Simulation summary

Calculations on tetragonal Sn(100) deposited on tetragonal GeO2(110) with r²SCAN+rVV10 with HSE06 band edges (remark: this method failed a lab check: a barrier's change between two metals on one substrate) yield a ΦBn of 0.531 eV and a ΦBp of 3.22 eV.